crystal; case; functional; remark; isotropic ²⁹Si hyperfine coupling a [MHz]; axial ²⁹Si hyperfine coupling b (A∥ = a + 2b) [MHz]
diamond cubic Si; Pt_Si-As_Si pair, charge -1, spin 1, about C3v symmetry, nucleus: Si with 1 Pt at 2.31 Å and 3 Si at 2.33 to 2.36 Å, 2.31 Å from the atom with the most spin, mean of 3 alike; r2SCAN on HSE06 geometries; "the ground state is unsure; sensitive to the k-mesh; rough, as it's sensitive to the k-mesh; the isotropic part lacks core polarization"; -52.9; -9.49